Simulation summary

| compound | symmetry | system | functional | remark | result |
|---|---|---|---|---|---|
| bare (110) face of GaAs with +3.0% strain parallel to the surface | - | neutral In atom on Ga's site, 1.44 nm² cell | rev-vdW-DF2//r2SCAN+rVV10 | r2SCAN+rVV10 missed its lab check | segregation energy, 6th atomic layer → first (top) atomic layer (negative = favourable) -0.16 eV; E(layer 2) − E(layer 6) -0.08 eV; subsurface segregation energy from layer 6 to layer 3, negative if favored -0.02 eV; fourth-layer segregation energy, referenced to the sixth layer, negative if favourable 0.00 eV |
| amorphous indium gallium oxide with an atomic In:Ga ratio of 1:2 | - | O atom (neighbours Ga at 1.91 Å (which has 4 O), Ga at 1.92 Å (4 O), In at 2.26 Å (5 O); 1.64 Å from the defect) at an O vacancy (charge +2; the missing O was bonded to 3 Ga; nearest metals Ga at 1.9 Å, Ga at 2.1 Å, Ga at 2.4 Å, Ga at 3.1 Å and In at 3.3 Å) | r2SCAN meta-GGA | not checked against measurements; a learned potential made the glass; without the cell's charged background, about 0.2 eV higher per unit of positive charge; with the core hole its sign may differ | O 1s binding energy shift without final-state effects, relative to the O average in the defect-free film 0.92 eV; ΔEB(O 1s, initial state) with respect to the same site in the defect-free cell 1.06 eV |
| reaction NiCp(NO)* → Ni(cyclo[CCHCHCHCH])(NO)* + H* on Ni/Si-terminated NiSi(111) precovered with 5.2 Cl per nm² | - | 1.16 nm² cell | RPBE//rev-vdW-DF2 | the barrier may be too high, as the path starts above the reactants' lowest state; the layer rearranges into a higher form than its reference, and a lower one may exist; the search may have missed a lower arrangement of the layer | TS energy vs. gas-phase reactant 2.78 eV; ΔETS relative to the clean surface (gas-phase reference for both) 2.18 eV |
| rutile titanium(IV) oxide | - | Mn_Ti center, charge +1, spin 2, about C1 symmetry, nucleus: Mn with 6 O at 1.86 to 1.96 Å, part of the defect and with the most spin | DD-PBE0 on HSE06 geometries | a lower, rearranged state exists | Voronoi spin population of the atom 2.760 electrons |
| TiSi2 | Cmcm | free-standing 1.36 nm diameter [100] nanowire, 36 atoms per repeat, as Ti12Si24 | r2SCAN meta-GGA | not checked against measurements; magnetic here, unlike the bulk, perhaps spuriously | excess energy with respect to bulk at 0 K 0.488 eV/atom; effective surface energy γ_eff at 0 K (excess energy per nominal area) 1.87 J/m^2 |
| silicon(IV) oxide | P4₁2₁2 | α-cristobalite structure, in tension along [001], other stresses relaxed | r2SCAN meta-GGA | past the first instability in r2SCAN | σ_true (tension, ε = 45%) 53.1 GPa; σ_true (tension, ε = 47.5%) 56.9 GPa; σ_true (tension, ε = 50%) 60.5 GPa; σ_true (tension, ε = 51.2%) 62.0 GPa |
| the reaction CH3CH2I* → CH2CH2I* + H* on Ir(111) precovered with 1.9 hfac per nm² | - | 1.61 nm² cell, hfac: hexafluoroacetylacetonate | harmonic transition-state theory on rev-vdW-DF2 | this method missed its lab check on clean surfaces' barriers | log10 of the forward rate coefficient in s⁻¹ at 200 °C 5.0; log10 of the forward rate coefficient in s⁻¹ at 300 °C 6.3; log10 of the forward rate coefficient in s⁻¹ at 400 °C 7.1; log10 of the reverse rate constant in s⁻¹ at 300 °C, per site at unit coverages 6.3 |
| amorphous indium zinc oxide with an atomic In:Zn ratio of 1:5 | - | O atom (bonded to 3 Zn; to 4 Zn without the defect; 2.44 Å from the defect) at an O vacancy (charge 0; the missing O was bonded to 4 Zn; nearest metals Zn at 1.6 Å, Zn at 1.8 Å, Zn at 1.8 Å, Zn at 2.2 Å and Zn at 2.7 Å) | r2SCAN meta-GGA | such values missed their lab check; a learned potential made the glass; it may ionize in a larger cell; the sign means little, as η is near 1 | electric quadrupole coupling constant C_Q of the O-17 nucleus -2.88 MHz; EFG asymmetry parameter η 0.93 |
| B1 magnesium monoxide | - | Ti_Mg-Li_Mg complex, charge 0, spin 1/2, about Cs symmetry, nucleus: O with 1 Ti at 2.07 Å and 5 Mg at 2.12 to 2.20 Å, 2.07 Å from the atom with the most spin | HSE06 hybrid DFT | - | ¹⁷O principal hyperfine coupling constant (smallest in magnitude) 1.13 MHz; intermediate-magnitude principal value of the ¹⁷O hyperfine tensor 1.86 MHz; largest-magnitude principal value of the ¹⁷O hyperfine tensor 2.00 MHz; core contribution to the ¹⁷O Fermi contact term -1.22 MHz |
| Al₂SSe₂ quintuple layer of α-In₂Se₃ type (Se-Al-S-Al-Se from the top) | - | in a form with sixfold metals and the middle anion centred (AbCaB), on the polar form's lattice | HSE06 on r2SCAN+rVV10 geometries | not checked against measurements | energy difference ΔE with respect to the polar phase 467.10 meV per 5-atom cell |
| monoclinic hafnium(IV) oxide | P2₁/c | Sn_Hf-Nb_Hf complex, charge 0, spin 1/2, about C1 symmetry, nucleus: O with 1 Nb at 1.98 Å, 1 Hf at 2.09 Å and 1 Sn at 2.12 Å, 1.98 Å from the atom with the most spin | HSE06 hybrid DFT | the sign means little, as η is near 1 | nuclear quadrupole coupling constant of ¹⁷O -1.44 MHz; EFG asymmetry parameter η 0.91 |
| IrSi | Pnma | Ta on Si's site | PBEsol on r2SCAN geometries | not checked against measurements | solution energy of Ta relative to bulk Ta and bulk Si 1.51 eV |
| 3C-carborundum | - | v_Si-Te_Si complex, in the lowest form on its migration path | DFT (PBEsol) | a rival form or path lies close; not checked against measurements | lowest eigenvalue of the elastic dipole tensor in charge state +1, with the Fermi level at the VBM (positive for lattice expansion) -22.4 eV; intermediate principal value of the elastic dipole tensor (positive = expansive) for charge state +1, Fermi level at the VBM 2.9 eV; highest elastic dipole principal value for the defect with charge +1, Fermi level at the top of the valence band (expansion positive) 11.3 eV |
| hydroxylated monoclinic ZrO2(-111), with 4.5 bridging OH per nm² | - | reaction O-H* + AlCl3 → O-AlCl2* + HCl (first ligand exchange), 1.33 nm² cell | RPBE//r2SCAN+rVV10 | r2SCAN+rVV10 missed its lab check on barriers; no saddle was found | E_act (adsorbed reactants → TS) 0.93 eV |
| amorphous indium gallium oxide with an atomic In:Ga ratio of 1:1 | - | O atom (bonded to 3 In; 3.59 Å from the defect) at interstitial H (charge -1; as a hydroxyl; nearest metals Ga at 2.3 Å, Ga at 2.5 Å, In at 2.5 Å, In at 3.2 Å and In at 3.2 Å) | r2SCAN meta-GGA | not checked against measurements; a learned potential made the glass; metals trap two of the electrons, and in HSE06 such forms are almost never as stable as charge +1; includes a lasting rearrangement of the glass; without the cell's charged background, about 0.2 eV higher per unit of positive charge; with the core hole its sign may differ | O 1s binding energy shift without final-state effects, relative to the O average in the defect-free film -0.37 eV; ΔEB(O 1s, initial state) with respect to the same site in the defect-free cell -0.19 eV |
| Co | Fm-3m | He trapped at a vacancy, ferromagnetic, He next to 12 Co | r2SCAN on rescaled RPBE geometries | not checked against measurements; this functional tends to overestimate metals' moments | binding energy Eb between the vacancy and the He interstitial (zero-point vibrations omitted, positive if binding is favourable) 2.96 eV; He–vacancy binding energy (relative to interstitial He, positive for attraction, including RPBE zero-point energy) 2.97 eV |
| (001)-oriented polar orthorhombic HfO₂ (space group Pca2_1) between short-circuited titanium-terminated TiN(111) electrodes | - | 8 cation planes thick, rock-salt TiN strained to fit the film, abrupt single-domain model, polarization counted from cubic fluorite, with 1/2 F added for each outermost cation at its top interface, polarized toward the top interface | r2SCAN+rVV10 | the same calculation in HSE06 missed its lab check | electron injection barrier at the electrode from which the polarization points away 1.07 eV; electron SBH at the interface on the head side of the polarization vector 0.77 eV; hole injection barrier at the electrode from which the polarization points away 3.88 eV; Φp (P pointing toward the interface) 4.18 eV |
| disilicon dinitride oxide | Cmc2₁ | F_O center, net spin 0 μB at charge +1 and 1 μB at charge 0 | DD-r2SCAN | one charge is never the lowest (negative U); from an extrapolated curve; such values missed their lab check | relaxation energy in charge state 0, from the equilibrium geometry of charge state +1 3.29 eV |
| reaction Rh(EtCp)(chd)(g) + 13/2 O3(g) → Rh(s) + C6H6(g) + 7 CO2(g) + 11/2 H2O(g) | - | chd: 1,3-cyclohexadiene | RPBE//rev-vdW-DF2 | this method missed its lab check, putting depositions too far uphill | reaction energy (electronic) -49.98 eV; ΔrG at 200 °C, pi = 1 bar for every gas -53.82 eV; ΔrG at 300 °C, pi = 1 bar for every gas -54.66 eV; ΔrG at 400 °C, pi = 1 bar for every gas -55.50 eV |
| amorphous gallium zinc oxide with an atomic Ga:Zn ratio of 5:1 | - | nearest metal to an H on metal at an O vacancy holding one H (charge +1) | r2SCAN meta-GGA | such values missed their lab check; a learned potential made the glass; some sites include a lasting rearrangement of the glass | ⁷¹Ga nuclear quadrupole coupling constant C_Q (mean absolute value, 24 sites with Ga in that position) 21.0 MHz; minimum absolute ⁷¹Ga quadrupolar coupling constant C_Q among 24 sites where that atom is Ga 8.5 MHz; ⁷¹Ga nuclear quadrupole coupling constant C_Q (largest absolute value, 24 sites with Ga in that position) 31.6 MHz; 1σ dispersion of the absolute quadrupole coupling constant C_Q of gallium-71 over 24 sites occupied by gallium 6.1 MHz |
| intermediate in the aqueous cleavage of the Si-H bond of Si(SiH3)3-H (a cluster model of silicon) by OH⁻ | - | no further explicit waters, etchant at 1 mol/L, associative path; at this point: adduct | B3LYP-D4/C-PCM | - | interatomic distance r(Si-H) for the bond to the departing group 1.487 Å; new Si–O bond length 1.750 Å; bond angle between the newly attached and departing groups 94 degrees |
| niobium disilicide | P6₂22 | Sb diffusion via vacancies, on Si's site, paired with a vacancy of Si | r2SCAN meta-GGA | - | QTAIM (Bader) net atomic charge of Sb at the saddle point -0.41 e; Sb magnetic moment at the saddle point 0 μB; relaxation volume ΔV_rel at the transition state 10.4 Å3; minimum Sb-Nb distance at the transition state 2.67 Å; minimum Sb-Si distance at the transition state 2.69 Å |
| non-centrosymmetric orthorhombic Pca21 Hf₀.₅Zr₀.₅O₂ with Se on 1.56% of the anion positions | - | stress-free, one quasi-random Hf16Zr16O63Se cell, uniform polarization reversal with oxygen crossing the cation planes, through Pbcm | r2SCAN+rVV10 | - | anion switching displacement relative to the cations (mean) 0.682 Å; path-averaged dynamical charge of the anion -2.04 e |
| Ta(NtBu)(NEt2)3 adsorbed on bare GaAs(110) | - | coverage 0.55 per nm², intact | r2SCAN+rVV10 | - | E_def(surface) 0.59 eV; adsorbate preparation energy 0.82 eV; E_int between the deformed adsorbate and surface -2.88 eV; nonlocal dispersion contribution to the adsorption energy -1.05 eV |